With PBEsol, we obtain for a thin (001)-oriented layer of Au₄Cu₂Zn₃ (about 12 Å thick (on the ordered crystal's own axes), with Pd for the outermost Au) a theoretical band gap of 0.0 eV.
Calculations on an iodine substitutional on selenium (I_Se) (next to 3 Hf) in Hf₂ZrS₄Se₂ (space group No. 156) (1 in 8) with rVV10 (remark: doubtful) yield a net spin moment of the cell of 0.273 μB and a largest spin moment on one atom of 0.031 μB.